According to PBE0-D3(BJ)//ωB97X-D3(BJ), the vapor-phase conversion of RhCl(CO)₂ and SiH(CH₃)₃ into RhH(CO)₂ and SiCl(CH₃)₃ by exchange of ligands (remark: not checked against measurements) has a ΔHr(T = 298 K) of -28.9 kJ mol⁻¹.

According to scalar-relativistic r²SCAN, the Ba + Lu system (two neutral atoms in free space) (lowest electronic state found, relative to the separated-atom limit) (remark: not checked against measurements) has a V(r = 2.6 Å) of -0.271 eV and a V(r = 2.8 Å) of -0.712 eV.